Q: What does r²SCAN give for tetradymite-type Sb2Te2Se (space group R-3m)?
A: The enthalpy of formation is -0.20 eV/atom.

Q: What does MS2 give for InBr (indium monobromide) (space group Cmcm)?
A: The enthalpy of formation is -0.62 eV/atom.
Experiment gives it a formation enthalpy of -176 kJ/mol (orthorhombic).